DFT results

Task: estimate the r2SCAN+rVV10 result for a short-circuited TaN(111)/Al$_{0.75}$Sc$_{0.25}$N(0001)/TaN(111) capacitor with a wurtzite film and Ta-terminated electrodes (8 cation planes thick, ordered alloy with zigzag chains of the rarer cation, rock-salt TaN strained to fit the film, abrupt single-domain model, at the interface that the polarization points toward) (remark: not checked against measurements; an electrode reconstructed).
Answer: Sc(film)–Ta(electrode) contacts per unit interface area 8.4 per nm², length of the shortest contact between scandium in the film and tantalum in the electrode 3.19 Å and mean contact distance d(Sc_film–Ta_electrode) 3.25 Å